Calculated properties

[vdW-DF2] CrMn2Ga (P4/mmm), (110) surface, 8.0 Å film (remark: doubtful): density of states within about 0.2 eV of the Fermi level = 1.188 states/eV per atom, spin polarisation near the Fermi level = -2.62 %, largest spin moment on one atom = 3.456 μB
[r2SCAN+D3(BJ)] monoclinic IrSe₄Sn (C2/m): density of states within about 0.2 eV of the Fermi level = 0.620 states/eV per atom